DFT results

With HSE06, we obtain for Mg$_{5}$Sc$_{10}$Zr$_{2}$Te$_{21}$Se$_{3}$ in No. 156 a computed bandgap of 0.7 eV.
Calculations on CsK$_{2}$TlNbO$_{3}$F$_{3}$ in No. 107 with r²SCAN+rVV10 yield an E$_{f}$ of -2.7 eV/atom.